DFT results

CH2CHCH2/IrAl(110) with mixed Al/Ir termination
functional: optB88-vdW//rev-vdW-DF2
remark: the same calculation in rev-vdW-DF2 missed its lab check
formation energy referenced to gas-phase CH4 and H2: 2.01 eV